Calculated properties

Q: What does HSE06 on r2SCAN geometries give for the recoil ejection of H from the surface of a-HfO<sub>2</sub> with 6.7 OH nm⁻² (T = 0 K, cell area A = 1.19 nm², outward recoil ⊥ surface, outermost H bound to 1 surface O) (remark: not checked against measurements; a learned potential made the glass)?
A: The energy cost of removing a neutral hydrogen atom with all atomic positions fixed is 5.14 eV.

Task: estimate the RPBE on r2SCAN geometries result for the recoil ejection of AlF from the surface of fluorinated α-Al2O3(0001), with 15.3 bridging F per nm², then modified (O replaced by 2 F: 2.2 per nm²) (1.37 nm² cell, 0 K, initial velocity along the outward normal given to the whole AlF unit, which is anchored by 4 Al-F bonds and whose Al sits 1.34 Å below the top atom) (remark: not checked against measurements).
Answer: unrelaxed removal energy of neutral AlF (all atoms fixed) 11.49 eV